formula  space group  system  functional  remark  formation enthalpy [eV]
Ru<sub>6</sub>TaHf<sub>5</sub>  #71  neutral antisite Hf on the Ru sublattice (Hf<sub>Ru</sub>) (next to 6 Hf, 6 Ru and 2 Ta), 24-atom supercell, referenced to the pure elements  PET-OMAD-S (machine-learned potential)  -  2.65
Sn<sub>2</sub>Si<sub>2</sub>Ge<sub>3</sub>  #1  neutral Si-site vacancy (V<sub>Si</sub>) (site 2 of 4), 42-atom supercell, referenced to the pure elements  DFT-PBEsol  doubtful  1.24
Sn<sub>2</sub>Zn<sub>2</sub>Ba<sub>3</sub>  #12  neutral Zn-site vacancy (V<sub>Zn</sub>), 28-atom supercell, referenced to the pure elements  DFT-r2SCAN  -  0.41
cubic Laves phase Ni<sub>2</sub>Pr  -  neutral Ni-site vacancy (V<sub>Ni</sub>), 24-atom supercell, Ni-rich conditions  DFT-PBEsol  -  1.69